With DFT-HSE06, we obtain for NaTlF4 [P63mc] a calculated VBM–CBM gap of 4.44 eV.
With DFT-r2SCAN, we obtain for Nb6AgBi [Pm-3] a bulk modulus B0 of 167 GPa.
With DD-r²SCANH with spin-orbit coupling, we obtain for Li3BiMg2O6 [Fddd] a calculated VBM–CBM gap of 5.17 eV.
Calculations on Mo3S7Br4 [R-3m] with DFT-HSE06 yield a calculated smallest direct band-gap energy Eg,dir of 2.94 eV.